First-principles data

Q: What does DSH give for Mg incorporated on the Zn sublattice (Mg_{Zn}) (site 3 of 3) in Zn3Hg4CdS8 (No. 156) (substituted fraction x = 1/9)?
A: The calculated widest gap near the Fermi level is 1.444 eV and the calculated gap between filled and empty levels is 1.444 eV.

Q: What does LDA give for AlIn2P3 (No. 5)?
A: The calculated widest gap near the Fermi level is 1.310 eV and the calculated gap between filled and empty levels is 1.310 eV.

Q: What does HSE06 give for AlGa6Sb7 (No. 8)?
A: The calculated widest gap near the Fermi level is 0.847 eV and the calculated gap between filled and empty levels is 0.847 eV.

Q: What does vdW-DF3-opt2 give for AgYS2 (No. 113)?
A: The calculated widest gap near the Fermi level is 1.198 eV and the calculated gap between filled and empty levels is 1.198 eV.

Q: What does vdW-DF2 give for a neutral In vacancy (V_{In}) (site 2 of 2) in AlIn3Cu4O8 (No. 164) (calculated in a cell of 48 atoms)?
A: The calculated widest gap near the Fermi level is 0.453 eV and the calculated gap between filled and empty levels is 0.000 eV.

Q: What does vdW-DF-cx give for Ta substituting for Sr in SrWO4 (C2/c) (1 in 4)?
A: The calculated widest gap near the Fermi level is 2.440 eV and the calculated gap between filled and empty levels is 0.000 eV.

Q: What does r2SCAN give for tetragonal WO3 (P4/ncc)?
A: The calculated widest gap near the Fermi level is 0.922 eV and the calculated gap between filled and empty levels is 0.922 eV.
Experiment gives WO3 (P21/c) a band gap of 2.7 eV (indirect).

Q: What does RS-DDH give for the neutral H interstitial (H_{i}) in antifluorite Na2Se (No. 225) (calculated in a cell of 24 atoms)?
A: The calculated widest gap near the Fermi level is 2.142 eV, the calculated gap between filled and empty levels is 2.142 eV, the net spin moment of the cell is 1 μB and the largest spin moment on one atom is 0.222 μB.